DFT results

r²SCAN+rVV10 predicts that CrSeS (P63mc) has a mean phonon frequency (Cr) of 261 cm-1, a mean phonon frequency (Se) of 160 cm-1 and a mean phonon frequency (S) of 274 cm-1.
r2SCAN meta-GGA gives CdZn7Se8 (cadmium zinc selenide) (F-43m) a largest shear thickness coupling k2 of 0.0 %, a largest clamped film e31f of 0.03 C/m² and a largest harvesting figure of 0 GPa.